Computed values

Mg₂CdSn₅Se₈ (space group Pm) / HSE06@PBE / theoretical lowest direct bandgap 1.187 eV